- MnFe2Al [I4/mmm]: BEEF-vdW largest local magnetic moment (spin contribution) 2.183 μ_B
- Bi2SnO5 [Cmc21]: DFT-HSE06 calculated energy gap 2.93 eV